At the r²SCAN level, Zr_Ca in cubic Sr-Ca-Ir compound Sr2Ca6Ir (Fm-3m) (substitution level 1/24) shows a lattice constant a of 11.36 Å, a mean distance from the doped site to its nearest neighbour of 2.435 Å and a change in volume per atom of -2.085 %. At the r2SCAN+D3(BJ) level, the monoclinic Ba2GeO2S2 (010) surface (P2_1/m) (15.3 Å thin film) shows a surface energy of 0.6 J/m2.